Ba5Sb2OSe (P4/mmm) / r2SCAN+rVV10 / electron effective mass in the ab plane 0.22 mₑ / effective mass of electrons along the crystallographic c axis 0.96 mₑ
Ce3LiNa4S8 (R-3m) / DFT-r2SCAN / spin polarization of the current 100 %
BaMgRhAl2 (P4/mmm) / DFT-r2SCAN / average imaginary part of the interband relative permittivity (800–2500 nm) 10
FeLaBa2O5 (P2_1/c) / r2SCAN+U / valence-band separation Ev1 − Ev2 within the VBM spin channel 0.00 eV
trinickel silicide (Ni3Si) (Fm-3m) / DFT-r2SCAN (remark: elastically unstable) / density 8.09 g/cm3 [experiment: Ni3Si (Cu3Au type, Pm-3m): density = 7.905 g/cm³]
KZn(O2)Cl3 (P21/c) / r2SCAN+rVV10 / average Bader volume per K atom 21.3 Å^3 / average Bader volume per Zn atom 12.5 Å^3 / average Bader volume per Cl atom 34.8 Å^3 / average Bader volume per O atom 17.0 Å^3
EuH2P2O7 (C2/c) / r2SCAN shifted to the HSE06 gap / principal refractive index at 589 nm (34° from a) 1.54 / n at 589 nm along the indicatrix axis 23° from the crystallographic c axis 1.55 / refractive index n along [010] at λ = 589 nm 1.60
Cu2Pt3Pd3 (Pmmm) / DFT-r2SCAN / average imaginary part of the interband relative permittivity (800–2500 nm) 49
Y2CuS2O14Te2 (P-1) / r2SCAN shifted to the HSE06 gap / n at 589 nm along the indicatrix axis 34° from the crystallographic c axis 1.74 / refractive index at 589 nm in a direction 56° from the b axis 1.81 / principal refractive index at 589 nm (8° from a) 1.83
Au2Pd3Y2 (C2/m) / DFT-r2SCAN / average Bader volume per Y atom 13.8 Å^3 / average Bader volume per Pd atom 19.0 Å^3 / average Bader volume per Au atom 23.5 Å^3
Pt5ZrSc4 (P4/mmm) / DFT-r2SCAN / average Bader volume per Sc atom 10.1 Å^3 / average Bader volume per Zr atom 13.3 Å^3 / average Bader volume per Pt atom 25.1 Å^3
SnPt3La2Si4 (P-4m2) / DFT-r2SCAN / free-carrier plasma frequency 4.06 eV / rms Fermi velocity ⟨v_F²⟩^(1/2) 7.02 ×10⁵ m/s / ρ·λ 22.3 ×10⁻¹⁶ Ω m² / minimum plasma energy ħω_p 2.50 eV / ħω_p (max) 4.65 eV / electrical resistivity times electron mean free path (ρ·λ) for transport along the best axis 17.3 ×10⁻¹⁶ Ω m²
In4TaTi5 (P4/mmm) / DFT-r2SCAN / density of states at the Fermi energy 0.64 per eV per atom
Mn3Hg2O8 (C2/m) / DFT-HSE06 / computed energy gap 2.7 eV
NaKRbCl3 (P2_1/m) / r2SCAN+rVV10 / modulus of the potassium nuclear quadrupole coupling e²Qq/h 1.21 MHz / max. NQR freq. (K) 0.612 MHz / electric field gradient (EFG) Vzz at sodium nuclei 0.45 ×10²¹ V/m² / electric field gradient asymmetry η at the sodium nucleus 0.56 / modulus of the sodium nuclear quadrupole coupling e²Qq/h 1.13 MHz / max. NQR freq. (Na) 0.595 MHz
BiIr2Zr2As (Pm) / r2SCAN shifted to the HSE06 gap / principal refractive index at 589 nm (32° from a) 4.65 / n at 589 nm along the indicatrix axis 12° from the crystallographic c axis 4.68 / refractive index n along [010] at λ = 589 nm 4.69